First-principles data

BiInS3 (P2_1/m) was studied in strained cells' stresses (r²SCAN+rVV10), where its longitudinal modulus, as AMSET was given it equals 71 GPa.
B3 MgTe (temperature: 600, carriers: electrons, doping: 19) was studied in strained cells' stresses (r²SCAN+rVV10), where its longitudinal modulus, as AMSET was given it equals 56 GPa.